{"compound": "Sc6Ta5Re3N16", "space_group": "Amm2", "method": "PBEsol", "D_calc [g/cm3]": 10.08, "decomposition energy (negative if stable) [meV atom⁻¹]": -64, "density of states at the Fermi level [per eV per atom]": 0.00}
{"compound": "Sc2SeSCl2", "space_group": "#13", "method": "r2SCAN+D4", "D_calc [g/cm3]": 3.13, "decomposition energy (negative if stable) [meV atom⁻¹]": 9}
{"compound": "ZrNbRh6", "space_group": "P63/mmc", "method": "r2SCAN", "D_calc [g/cm3]": 11.25, "decomposition energy (negative if stable) [meV atom⁻¹]": 13, "cohesive energy of the solid [eV atom⁻¹]": 6.24, "density of states at the Fermi level [per eV per atom]": 0.71}
{"compound": "Na3Li2NbO4(O2)", "space_group": "#15", "method": "r2SCAN", "D_calc [g/cm3]": 3.06, "decomposition energy (negative if stable) [meV atom⁻¹]": 93, "cohesive energy of the solid [eV atom⁻¹]": 4.53}
{"compound": "CdIn2SnN4", "space_group": "Pmn21", "method": "r2SCAN+rVV10", "D_calc [g/cm3]": 6.94, "decomposition energy (negative if stable) [meV atom⁻¹]": 37, "cohesive energy of the solid [eV atom⁻¹]": 3.69}
{"compound": "CuB2O4", "space_group": "I-42d", "method": "r2SCAN+U", "D_calc [g/cm3]": 4.00, "decomposition energy (negative if stable) [meV atom⁻¹]": -53, "experimental value": "density = 3.859 g/cm³ (298 K)"}
{"compound": "alpha-lead(II) oxide", "method": "r2SCAN+rVV10", "D_calc [g/cm3]": 9.31, "decomposition energy (negative if stable) [meV atom⁻¹]": -198, "cohesive energy of the solid [eV atom⁻¹]": 4.21, "experimental value": "density = 9.14 g/cm³ (litharge, printed as specific gravity), cohesive energy = 3.4214 eV per atom (red, 0 K)"}
{"compound": "wurtzite ZnS", "space_group": "P63mc", "method": "r2SCAN", "D_calc [g/cm3]": 4.13, "decomposition energy (negative if stable) [meV atom⁻¹]": -597, "cohesive energy of the solid [eV atom⁻¹]": 3.19, "experimental value": "density = 4.09 g/cm³ (wurtzite 2H, X-ray density); ZnS (phase not stated): cohesive energy = 145.8 kcal/mol, or 3.161 eV per atom"}
{"compound": "Mo5As2P4", "space_group": "#160", "method": "r2SCAN", "D_calc [g/cm3]": 7.29, "cohesive energy of the solid [eV atom⁻¹]": 4.85, "density of states at the Fermi level [per eV per atom]": 0.332}
{"compound": "TaW2Al", "space_group": "#129", "method": "r2SCAN", "D_calc [g/cm3]": 14.68, "decomposition energy (negative if stable) [meV atom⁻¹]": 145, "cohesive energy of the solid [eV atom⁻¹]": 6.91, "density of states at the Fermi level [per eV per atom]": 0.82}
{"compound": "CaCu4Sn", "space_group": "#216", "method": "PBEsol", "D_calc [g/cm3]": 7.54, "density of states at the Fermi level [per eV per atom]": 0.05}
{"compound": "MgHgSi2O6", "space_group": "C2/c", "method": "r2SCAN", "D_calc [g/cm3]": 5.44, "decomposition energy (negative if stable) [meV atom⁻¹]": 9, "cohesive energy of the solid [eV atom⁻¹]": 5.37}